DFT results

compound  space group  case  theory  remark  result  experimental value
BiSbSeTe2  Imm2  -  PET-OMAD-S (machine-learned potential)  -  lowest Γ-point phonon frequency excluding acoustic modes (imaginary reported as negative) -41.69 cm⁻¹  -
Ca2RuH6  Fm-3m, cubic  -  PBEsol  -  G_VRH 43.96 GPa; isotropic Young's modulus in the Voigt–Reuss–Hill (VRH) scheme 106.5 GPa; C11 129.9 GPa; C12 27.30 GPa; C44 39.65 GPa  -
SiO2  P6222, hexagonal  +1.5% uniaxial strain along [1-100]  r2SCAN  -  total energy per atom referenced to zero strain 1.251 meV/atom; uniaxial normal stress (compression negative) 2.063 GPa  -
ordered GaSb0.25As0.75  P-43m, cubic  -  PBEsol0  -  calculated minimum vertical band gap 1.346 eV  GaSb0.25As0.75 (alloy, F-43m): band gap 1.08 eV (film, 300 K, photoemission)
rock-salt MgS  -  +3% biaxial strain in the (001) plane  PBE  -  total energy per atom referenced to zero strain 13.86 meV/atom; mean biaxial stress (tension positive) 3.863 GPa  -
TiVO4  I41md, tetragonal  +2.25% biaxial strain in the (001) plane  MACE-MPA-0 (machine-learned potential)  -  V/N 10.8 Å3/atom  -
Sn3Ge5S4Se4  -  free-standing 2D crystal  LDA+SOC  doubtful  ionization potential (IP) 4.77 eV  -
TiN  -  +1% biaxial strain in the (110) plane  GFN1-xTB (tight binding)  -  total energy per atom referenced to zero strain 2.431 meV/atom; mean biaxial stress (tension positive) 3.851 GPa  -
V3TiS4Se4  P-6m2  -  PBE+D3(BJ)  -  V/N 18.3 Å3/atom  -
Mo6CuPt  Pm-3, cubic  -  PBEsol  -  D_calc 11.68 g cm⁻³; average distance from each atom to its closest neighbor 2.500 Å; cell parameter a 4.914 Å; average distance from the Cu site to its 12 nearest neighbors 2.738 Å  -
ordered Ge0.75Si0.25O2  Immm, orthorhombic  -1.2% uniaxial strain along [100]  PBE  -  V/N 9.3 Å3/atom  -
Rb2Mn5As4  Cmcm  -  PBE  -  E_form -0.21 eV per atom  -
In2Al2SbPAs2  P1  P1 order with 67% unlike pairs  LDA  -  CBM effective mass 0.06 m0  -
Sr2LuNbO6  Amm2, orthorhombic  -  LDA  -  E_form -3.46 eV per atom  -
CoTiNi2Ge4  Pm  -  PET-OMat-S (machine-learned potential)  without LO-TO splitting  top zone-centre optical mode 291 cm⁻¹  -
Ga3V3P8  P-6, hexagonal  -  LDA  -  V/N 19.2 Å3/atom  -
InNbO2S2  P21, monoclinic  +1.6% biaxial strain in the (001) plane, other dimensions held  HSE06@PBE  -  calculated minimum vertical band gap 2.921 eV  -
ordered InP0.5As0.5  P-4m2, tetragonal  -  LAK  doubtful: it includes the strain energy of another functional's geometry  E − E(R3m ordering) -0.850 meV/atom  -
MgPbO2  P4/nmm  +1.6% uniaxial strain along [001]  PBEsol  -  V/N 18.3 Å3/atom  -
Li4CrMnO6  C2/c  -  PBE+U  -  V/N 8.7 Å3/atom  -
WMoS3Te  Imm2, orthorhombic  -1.5% biaxial strain in the (010) plane  PBE+D3(BJ)  -  distance from Mo to its farthest first-shell neighbor 2.408 Å; out-of-plane strain normal to (010) 0.594 %  -
BaCaTi2O6  I-42m, tetragonal  on the lattice of SrCaTi2O6  MS2  -  CBM effective mass 1.29 m0  -
Bi3Te2Se  P3m1, trigonal  -1.5% uniaxial strain along [1-100]  PBE+D3(BJ)  -  V/N 31.7 Å3/atom  -
Fe  Fm-3m, cubic  -  PBE  doubtful  bulk elastic modulus 287 GPa  Fe (Im-3m): bulk modulus 170 GPa (293 K)